Simulation summary

Task: estimate the HSE06 result for MgZnBeTe3 in P61.
Answer: calculated smallest valence-to-conduction band separation at the same k-point 2.97 eV and bandgap calculated with spin–orbit coupling (SOC) 2.66 eV

Task: estimate the HSE06 result for tetragonal Li₃CuO₂ in P4₂/mcm.
Answer: calculated smallest valence-to-conduction band separation at the same k-point 3.37 eV